{"compound": "Sc2BN3", "space_group": "P-3m1", "method": "DFT-PBEsol", "near-Fermi-level density of states (DOS, window half-width ≈ 0.2 eV) [states/eV per atom]": 0.016}
{"compound": "FeNi3AgAl3", "space_group": "P4mm", "method": "WC", "near-Fermi-level density of states (DOS, window half-width ≈ 0.2 eV) [states/eV per atom]": 0.627}
{"compound": "ZrTa3AlC5", "space_group": "R3m", "method": "DFT-PBE", "near-Fermi-level density of states (DOS, window half-width ≈ 0.2 eV) [states/eV per atom]": 0.220}
{"compound": "rock-salt ScN", "system": "-1% biaxial strain in the (001) plane", "method": "DFT-PBE", "near-Fermi-level density of states (DOS, window half-width ≈ 0.2 eV) [states/eV per atom]": 0.025, "strain energy per atom [meV/atom]": 3.505, "⟨σ_∥⟩ (tension positive) [GPa]": -4.838}
{"compound": "CrB", "space_group": "Cmcm", "method": "DFT-PBEsol", "near-Fermi-level density of states (DOS, window half-width ≈ 0.2 eV) [states/eV per atom]": 0.669, "mean Fermi speed [10⁵ m/s]": 3.397}
{"compound": "Cu4AlSi", "space_group": "P-6m2", "system": "on the lattice of Ni4AlSi", "method": "DFT (LDA)", "near-Fermi-level density of states (DOS, window half-width ≈ 0.2 eV) [states/eV per atom]": 0.248}
{"compound": "TaNb3V2C3", "space_group": "Cm", "system": "+2.25% shear strain between [001] and [010]", "method": "DFT-PBEsol", "near-Fermi-level density of states (DOS, window half-width ≈ 0.2 eV) [states/eV per atom]": 0.406, "strain energy per atom [meV/atom]": 1.924, "shear stress component [GPa]": 2.135}
{"compound": "PdCoOS", "space_group": "R3m", "method": "DFT-PBEsol", "remark": "doubtful", "near-Fermi-level density of states (DOS, window half-width ≈ 0.2 eV) [states/eV per atom]": 0.406}
{"compound": "LaIn3", "space_group": "Pm-3m", "method": "vdW-DF-cx", "near-Fermi-level density of states (DOS, window half-width ≈ 0.2 eV) [states/eV per atom]": 0.527, "mean Fermi speed [10⁵ m/s]": 5.941}
{"compound": "Y2AuCuSb4", "space_group": "P-4m2", "method": "DFT-PBEsol", "near-Fermi-level density of states (DOS, window half-width ≈ 0.2 eV) [states/eV per atom]": 0.299}
{"compound": "TiTaN2", "space_group": "P4/mmm", "system": "+3% biaxial strain in the (001) plane", "method": "AM05", "near-Fermi-level density of states (DOS, window half-width ≈ 0.2 eV) [states/eV per atom]": 0.461, "strain energy per atom [meV/atom]": 39.66, "⟨σ_∥⟩ (tension positive) [GPa]": 20.36}
{"compound": "AgAl", "space_group": "R-3m", "system": "-3% uniaxial strain along [1-100]", "method": "PW91", "near-Fermi-level density of states (DOS, window half-width ≈ 0.2 eV) [states/eV per atom]": 0.327}
{"compound": "MgCd2", "space_group": "C2/m", "system": "+2% biaxial strain in the (001) plane", "method": "DFT (r2SCAN)", "near-Fermi-level density of states (DOS, window half-width ≈ 0.2 eV) [states/eV per atom]": 0.277}
{"compound": "Sn3Ge5", "space_group": "Cm", "system": "+4.5% shear strain between [010] and [100]", "method": "DFT-PBE", "near-Fermi-level density of states (DOS, window half-width ≈ 0.2 eV) [states/eV per atom]": 0.178, "strain energy per atom [meV/atom]": 3.953, "shear stress component [GPa]": 1.001}
{"compound": "CSi7", "space_group": "P3m1", "system": "at 1.5 GPa", "method": "DFT (LDA)", "near-Fermi-level density of states (DOS, window half-width ≈ 0.2 eV) [states/eV per atom]": 0.103}
{"compound": "PtNiSi2", "space_group": "Pmn21", "system": "+0.75% uniaxial strain along [010]", "method": "RPBE", "near-Fermi-level density of states (DOS, window half-width ≈ 0.2 eV) [states/eV per atom]": 0.273}
{"compound": "HfVO4", "space_group": "R-3m", "method": "DFT-PBEsol", "near-Fermi-level density of states (DOS, window half-width ≈ 0.2 eV) [states/eV per atom]": 0.488, "spin polarisation near the Fermi level [%]": 100, "maximum local spin moment [μB]": 1.075}
{"compound": "CsCl-type NbRu", "method": "WC", "near-Fermi-level density of states (DOS, window half-width ≈ 0.2 eV) [states/eV per atom]": 1.531, "mean Fermi speed [10⁵ m/s]": 3.451}
{"compound": "Au2Cu2In3Sn", "space_group": "Pmm2", "system": "+0.5% biaxial strain in the (001) plane", "method": "DFT (r2SCAN)", "near-Fermi-level density of states (DOS, window half-width ≈ 0.2 eV) [states/eV per atom]": 0.310, "strain energy per atom [meV/atom]": 0.304, "⟨σ_∥⟩ (tension positive) [GPa]": 0.507}
{"compound": "L12 PtNi3", "system": "at 8 GPa", "method": "DFT (r2SCAN)", "near-Fermi-level density of states (DOS, window half-width ≈ 0.2 eV) [states/eV per atom]": 1.150, "spin polarisation near the Fermi level [%]": -78.00, "maximum local spin moment [μB]": 0.863}
{"compound": "CoNi2Ag3", "space_group": "Cm", "system": "on the lattice of CoNi2Cu3", "method": "vdW-DF-C09", "near-Fermi-level density of states (DOS, window half-width ≈ 0.2 eV) [states/eV per atom]": 1.337, "spin polarisation near the Fermi level [%]": -72.58, "maximum local spin moment [μB]": 1.318}
{"compound": "NiPtAl3", "space_group": "P3m1", "method": "DFT-PBE", "near-Fermi-level density of states (DOS, window half-width ≈ 0.2 eV) [states/eV per atom]": 0.212}
{"compound": "Sc2ZrAs2Se2", "space_group": "Pmmm", "method": "DFT (r2SCAN)", "near-Fermi-level density of states (DOS, window half-width ≈ 0.2 eV) [states/eV per atom]": 0.347}
{"compound": "FeCr2Se4", "space_group": "C2/m", "system": "+3% biaxial strain in the (010) plane, other dimensions held", "method": "DFT-PBEsol", "near-Fermi-level density of states (DOS, window half-width ≈ 0.2 eV) [states/eV per atom]": 1.006}